| Crystal | Case | Functional | Mean length of the stretching bonds [Å] |
|---|---|---|---|
| Si(100)-(2×1) with 0.5 ML OH and 0.5 ML H (one of each on every dimer, OH all on one side of the row) | band of the O-H stretch of OH bonded to Si (2 modes per cell) at the reacting site before the step O-H* + Hf(NEtMe)4 → O-Hf(NEtMe)3* + HNEtMe, computational cell 1.2 nm² in area | rev-vdW-DF2 | 0.974 |